ErZn$_{12}$ (space group I4/mmm) was studied in r²SCAN, where its position of the reflectivity dip equals 660 nm and its reflectivity at the dip equals 60 %. Within r²SCAN, Sc$_2$Pt$_3$CuSi$_4$ (space group P$\bar{4}$m2) is found to have a position of the reflectivity dip of 550 nm and a reflectivity at the dip of 41 %. Within r²SCAN, Sm-type holmium is found to have a position of the reflectivity dip of 540 nm and a reflectivity at the dip of 53 %. TiPd2Pt (space group P4/mmm) was studied in r²SCAN, where its position of the reflectivity dip equals 460 nm and its reflectivity at the dip equals 59 %. MoRuRhIr (space group Pmmm) was studied in r²SCAN, where its position of the reflectivity dip equals 520 nm and its reflectivity at the dip equals 69 %. CaGa$_2$Al$_2$ (space group I4/mmm) was studied in r²SCAN, where its position of the reflectivity dip equals 750 nm and its reflectivity at the dip equals 48 %. Within r²SCAN, YMgAgCd (space group F-43m) is found to have a position of the reflectivity dip of 550 nm and a reflectivity at the dip of 31 %. Within r²SCAN, Ta$_3$Mo$_3$N$_4$ (space group P4mm) is found to have a position of the reflectivity dip of 410 nm and a reflectivity at the dip of 43 %. Ba$_2$La$_3$Si$_7$ (space group P$\bar{6}$2m) was studied in r²SCAN, where its position of the reflectivity dip equals 440 nm and its reflectivity at the dip equals 41 %. Within r²SCAN, AgMnOTe (space group P4/nmm) is found to have a position of the reflectivity dip of 620 nm and a reflectivity at the dip of 14 %. VMo$_2$Ir$_3$ (space group Pmmm) was studied in r²SCAN, where its position of the reflectivity dip equals 720 nm and its reflectivity at the dip equals 60 %. Within r²SCAN, Sr2RhPtIn4 (space group Amm2) is found to have a position of the reflectivity dip of 570 nm and a reflectivity at the dip of 46 %. MgZrRuRh (space group P4mm) was studied in r²SCAN, where its position of the reflectivity dip equals 480 nm and its reflectivity at the dip equals 45 %. Ba3Zn2Al4 (space group C2/m) was studied in r²SCAN, where its position of the reflectivity dip equals 660 nm and its reflectivity at the dip equals 47 %. Within r²SCAN, SrMgZn2In (space group Imm2) is found to have a position of the reflectivity dip of 400 nm and a reflectivity at the dip of 52 %. Within r²SCAN, Zr3Ru4Al (space group R-3m) is found to have a position of the reflectivity dip of 690 nm and a reflectivity at the dip of 47 %.